Q: What does MS-B86bl give for monoclinic TiTaAl6 in C2/m?
A: The near-Fermi-level density of states (DOS, window half-width ≈ 0.2 eV) is 0.310 states/eV per atom.

Q: What does r2SCAN give for orthorhombic bismuth tungsten oxide (Bi2WO6) in Aea2 (under uniaxial strain of -0.75% in the [010] direction)?
A: The average transverse strain is 0.165 %.